Computed values

formula & system & functional & remark & result \\
\hline
amorphous SiO2 with 4.1 OH per nm² & reaction [C2F3O2]* + HfCp(NMe2)3 → NMe2* + [C2F3O2]Hf(C5H5)(NMe2)2 (HfCp(NMe2)3 = (cyclopentadienyl)tris(dimethylamido)hafnium) at a full inhibitor layer of CF3COOH (bound by CF3COOH + OH* → C2O2F3* + H2O; 3.4 per nm²), less one molecule per cell,, 1.45 nm² cell & r2SCAN+rVV10 & one patch of a glass that a learned potential made; the slab has a lower form & r‡(Hf–O) for the reacting atoms 2.40 Å; r‡(N–Si) for the reacting atoms 1.85 Å; r‡(Hf–N) for the reacting atoms 2.61 Å; r‡(O–Si) for the reacting atoms 2.40 Å \\
amorphous HfO2 with 6.7 OH per nm² & reaction HfCl4 → HfCl3* + Cl* at a full inhibitor layer of 1,2-ethanedithiol (bound by ethanedithiol + OH* → C2H5S2* + H2O; 3.3 per nm²), 1.19 nm² cell & r2SCAN+rVV10 & one patch of a glass that a learned potential made & r‡(Hf–O) for the reacting atoms 2.43 Å; shorter of the two Cl-Hf distances involved in the reaction at the transition state 2.58 Å; longer reacting Cl–Hf bond distance at the saddle point 3.23 Å \\
hexagonal La$_{2}$O$_{3}$(0001) surface with a hydroxyl density of 10.0 OH/nm² & reaction HfCl4 → HfCl3* + Cl* at a full inhibitor layer of butanethiol (bound by BuSH + OH* → C4H9S* + H2O; 5.8 per nm²), less one molecule per cell,, 1.20 nm² cell & r2SCAN+rVV10 & other bonds change too; the inhibitors move aside, over an unknown barrier; the slab has a lower form; the surface has many forms, and lower ones may exist & r‡(Hf–O) for the reacting atoms 2.08 Å; r‡(Cl–La) for the reacting atoms 2.89 Å; r‡(Hf–Cl) for the reacting atoms 3.43 Å; r‡(O–La) for the reacting atoms 4.04 Å \\